orthorhombic Ca4Cu3Ga in Pmc2_1
functional: r2SCAN
bulk modulus B0: 39 GPa